Compound, Space group, Case, Method, Remark, Result
HfMoS3Te, P3m1, -, HSE12s, -, calculated band gap 0.00 eV
InGaB₂N₄, I4̄2m, +1.6% biaxial strain parallel to (110), DFT-PBEsol, -, "energy relative to the unstrained cell 7.614 meV/atom; mean in-plane stress, positive in tension 8.403 GPa"
Cd₂Mg₃S₃Se₂, R3m, -, DFT (r2SCAN), -, mean electron effective mass 0.20 m_e
HfTiZnIn, P4mm, +2.4% biaxial strain parallel to (001), MS-B86bl, -, volume 18.5 Å³/atom
LaMnAsO₆, P312, -, DFT-PBEsol, -, formation energy -2.20 eV/atom
RbKAgTiOF₅, Imm2, -, hybrid DFT (HSE06), -, calculated smallest direct gap 4.682 eV
YAgOS, R3̄m, -, hybrid DFT (HSE06), -, density 5.849 g/cm³; mean distance to the nearest neighbour 2.388 Å; lattice constant a 3.912 Å; lattice constant c 31.46 Å; mean distance from the S site to its 10 nearest neighbours 2.904 Å
CoSn2, Fm-3m, -, DFT (r2SCAN), -, density of states within about 0.2 eV of the Fermi level 0.559 states/eV per atom; mean Fermi velocity 5.903 10⁵ m/s
Cu₂ZnIn₂Se₄S, Cm, -, SevenNet-0 (machine-learned potential), -, volume 24.3 Å³/atom
La₂Y₃LiS₈, P1, -, DFT (r2SCAN), -, highest zone-centre vibration of the computed cell 310.1 cm⁻¹
Hf2Ti2O, P4/mmm, -, DFT-PBEsol, -, bulk modulus 151 GPa
magnesium carbodiimide, I4̄2d, -, hybrid DFT (HSE06), -, calculated band gap 5.43 eV
TiPd2, Immm, -, DFT-PBEsol, without LO-TO splitting, highest zone-center phonon frequency 209 cm-1
Na₂NbO₃F, I4mm, -, DFT-PBEsol, without LO-TO splitting, highest zone-center phonon frequency 805 cm-1
Ti₃AuN, Pm3̄m, +2% biaxial strain parallel to (001), PET-OMat-S (machine-learned potential), -, "energy relative to the unstrained cell 10.91 meV/atom; mean in-plane stress, positive in tension 5.987 GPa"
LuAl, Pm3̄m, -, DFT (r2SCAN), without LO-TO splitting, highest zone-center phonon frequency 246 cm-1